YZn2Ga2 in P4/nmm was studied in SevenNet-0 (machine-learned potential), where its shear modulus (VRH average) equals 11.55 GPa, its isotropic Young's modulus in the Voigt–Reuss–Hill (VRH) scheme equals 32.93 GPa, its single-crystal elastic constant C11 equals 81.48 GPa, its single-crystal elastic constant C12 equals 64.73 GPa, its single-crystal elastic constant C13 equals 67.94 GPa and its single-crystal elastic constant C33 equals 112.8 GPa.